When the Ag2SiTe3(010) surface [Imm2] (19.4 Å slab) is calculated with HSEsol+SOC, the E_vac − E_CBM is 4.8 eV.
When the (110) surface of UTi2O6 [C2/m] (6.8 Å film) is calculated with GGA-PBEsol, the E_vac − E_CBM is 4.0 eV.
We ran r²SCAN+SOC on the (11-20) surface of CsZnAs [P-6m2] (8.4 Å film) and found that its E_vac − E_CBM is 1.8 eV.
When a neutral Al vacancy in a sheet of GaAlSe3 (60-atom cell) is calculated with HSE06 hybrid DFT (remark: doubtful), the E_vac − E_CBM is 5.9 eV.